| Compound | Space group | System | Functional | Calculated maximum bandgap in the neighbourhood of the Fermi energy [eV] | Calculated highest occupied to lowest unoccupied eigenvalue gap [eV] |
|---|---|---|---|---|---|
| InNiZrLi | F-43m | Cu replacing Ni (CuNi), 1-in-8 replacement | HSE06 | 0.618 | 0.000 |
| WMo3S4Se4 | P-6m2 | neutral Se-on-S antisite (site 2 of 2), 36-atom cell | MGGAC | 0.806 | 0.806 |